Computed values

When NbTi₅C₄ (100) (space group #12) is calculated with DFT (r2SCAN), the surface energy is 1.83 J/m^2.
When Cr₂MnO₆ (space group #136) is calculated with DFT (r2SCAN), the net magnetic moment μ is 0.78 μB per atom.
We ran the study of a defect (r2SCAN+rVV10, against HSE06's band edges) on hydrogen in an interstitial position (Hᵢ) in CdCu₂GeTeSe₃ (space group #8) and found that its defect formation energy at mid-gap under the most favorable growth conditions is 1.62 eV.
We ran r2SCANh on Sn₂Ga₁₄In₁₃P₂₇ (space group #1) (NSP calculation) and found that its mean atomic volume is 23.1 Å3/atom.
We ran DFT (r2SCAN) on strontium metagermanate (SrGeO₃) (space group #2) and found that its ρ_calc is 4.26 g/cm³, its energy relative to competing phases is 26 meV atom⁻¹ and its energy of cohesion is 5.34 eV atom⁻¹. Experiment gives SrGeO3 (triclinic, P-1) a density of 4.47 g/cm³ (direct density measurement).
We ran DFT (r2SCAN) on Zn₃Ni₂Ca (21-31) (space group #191) (NSP calculation) and found that its surface energy is 1.33 J/m^2.
We ran DFT (r2SCAN) on Mg₃Zn₁₆AlO₂₁H₂₀F₁₉ (space group #1) and found that its mean atomic volume is 8.8 Å3/atom.
We ran the study of adsorption in HSE06+D4 (starting from r2SCAN's structures) on Al₂MgSiP₄ (102) (space group #121) (slab: large) (remark: at this coverage) and found that its adsorption energy ΔE_H calculated with HSE06+D4 is -0.19 eV.
We ran DFT (r2SCAN) on InZnAg₃ (space group #2) and found that its bulk modulus K is 85 GPa.
We ran DFT (r2SCAN) on Cd4Se3S (space group P-43m) and found that its shear modulus μ is 16 GPa and its Young's modulus E is 43 GPa.
When Ir₅MnY₂B₂ (space group #127) is calculated with DFT (r2SCAN), the mean atomic volume is 14.4 Å3/atom.
When Au₂Zr₃C₂ (space group #166) is calculated with DFT (r2SCAN), the bulk modulus K is 162 GPa.
When a neutral W vacancy in YMgWO5 (space group Pbam) (W-rich) is calculated with DFT (r2SCAN), the formation energy E_f is 3.17 eV.
We ran hybrid DFT (HSE06) on Sr₃Si₂As₄ (space group #15) and found that its calculated VBM–CBM gap is 1.50 eV.
We ran DFT (r2SCAN) on Pd₈Os₈Ti₃Hf₉ (001) (space group #12) and found that its r2SCAN E_ads(H₂O, molecular) is -0.43 eV.
We ran DFT (r2SCAN) on TaHf₄N₄ (001) (space group #87) and found that its surface energy is 1.78 J/m^2.
We ran r2SCAN+rVV10 on Y2Se3 (space group Immm) and found that its mean atomic volume is 28.9 Å3/atom.
When Au₁₁Be₆AgO₂₄ (space group #8) is calculated with r2SCAN+rVV10, the largest local moment is 0.41 μB, the magnetization is 0.00 T and the energy gain of the FM state over the most stable alternative spin configuration is -7 meV per magnetic atom.
We ran DFT (r2SCAN) on the (211) surface of Zn3TaN4 (space group Pmn21) and found that its surface energy is 0.89 J/m^2.
When Ti₃Al₂Ca₃O₁₂ (space group #230) is calculated with DFT-PBEsol, the net magnetic moment μ is 0.00 μB per atom.
When La₂₃CmCu₂₃AuBi₃₂ (space group #1) is calculated with r2SCAN+rVV10, the ρ_calc is 9.70 g/cm³ and the energy of cohesion is 4.30 eV atom⁻¹.
We ran r2SCAN+rVV10 on ThPd₂La₄Te₈ (space group #3) and found that its net magnetic moment μ is 0.00 μB per atom.
We ran DFT (r2SCAN) on rocksalt scandium monocarbide and found that its mean atomic volume is 12.8 Å3/atom.
We ran HSE06+D3 on AlZnAsSe (space group #160) and found that its net magnetic moment μ is 0.00 μB per atom.